Computed values

Formula  Space group  System  Theory  Remark  Result
trigonal Sn$_{4}$SSe$_{5}$Te$_{2}$  P3m1  Bi-for-Te substitution (site 1 of 2), dopant: Bi, 25%  PBE+D3(BJ)  -  density of states within about 0.4 eV of the Fermi level 0.327 states/eV per atom
Co (cobalt metal)  -  (111)-cut slab, thickness ≈ 8 Å  DFT (PBE)  -  net moment 1.65 μB per atom
orthorhombic MoW$_{2}$Nb(010) slab  Imm2  film 9.1 angstroms in thickness  DFT (PBEsol)  doubtful: it includes the strain energy of another functional's geometry  surface energy 3.17 J/m²
hexagonal Nb$_{3}$TiZr$_{2}$  P$\bar{6}$m2  -  DFT (PBEsol)  doubtful: the cell and its end members may not have kept one structure  energy of mixing from ZrTi2 and ZrNb2 in the P-6m2 structure 16.36 meV/atom
Cd5S2SeTe2  Cm  neutral S interstitial, 30-atom cell  r2SCAN meta-GGA  -  largest shift of a host atom 0.931 Å
orthorhombic Al$_{2}$Zn(001) slab  Immm  film 16.9 angstroms in thickness  PBE+D3  doubtful: it includes the strain energy of another functional's geometry  surface energy 1.26 J/m²
Nb2W3Mo2  C2/m  (100) surface, 9.9 Å film  DFT-LDA  -  work function 4.13 eV
MgScGaO4  R3m  (11-20) surface, 4.9 Å film  DFT (PBE)  doubtful: it includes the strain energy of another functional's geometry  surface energy 1.28 J/m²
tetragonal Mo$_{2}$Zr  I4$_{1}$/amd  with -0.8% equibiaxial strain applied parallel to (001)  r2SCAN meta-GGA  -  density of states within about 0.4 eV of the Fermi level 0.560 states/eV per atom
PtCuAsS2  Cmc21  neutral S vacancy (next to 1 As, 2 Cu and 1 Pt), 30-atom cell  r2SCAN meta-GGA  -  mean outward shift of the defect site's first shell of neighbours 0.145 Å; largest shift of a host atom 0.429 Å
tetragonal InBiH$_{6}$  P4/mmm  neutral Li in an interstitial position, 32-site supercell  DFT (PBEsol)  doubtful  density of states within about 0.4 eV of the Fermi level 0.071 states/eV per atom
orthorhombic NiPdSi$_{2}$(010) slab  Pmn2$_{1}$  film 5.4 angstroms in thickness  vdW-DF  -  surface energy 1.49 J/m²
tetragonal MnCrTe$_{2}$(110) slab  P4/mmm  film 8.6 angstroms in thickness  DFT-LDA  doubtful: it includes the strain energy of another functional's geometry  surface energy 0.60 J/m²
triclinic Sb$_{4}$As$_{3}$Br$_{3}$  P$\bar{1}$  -  DFT-LDA  -  density of states within about 0.4 eV of the Fermi level 0.218 states/eV per atom
rhombohedral Ga$_{3}$InMg$_{2}$O$_{8}$  R$\bar{3}$m  -  PBE+D3  doubtful  hole mass (harmonic mean over directions) 1.567 m_e
rhombohedral Pb$_{2}$PF(11$\bar{2}$0) slab  R$\bar{3}$m  film 4.2 angstroms in thickness  DFT (PBE)  -  ionization potential 4.09 eV